DFT results

At the PBEsol on HSE06 geometries level, the Si-vacancy pair (Si_Al–V_Al) in sapphire (aluminium oxide) (charge +1, spin 3/2, about C3 symmetry, nucleus: Al with 6 O at 1.80 to 2.07 Å, 1.94 Å from the atom with the most spin, mean of 3 alike) (remark: the ground state is unsure) shows a quadrupole coupling constant C_Q(²⁷Al) of 2.08 MHz and a Voronoi spin population of the atom of -0.004 electrons.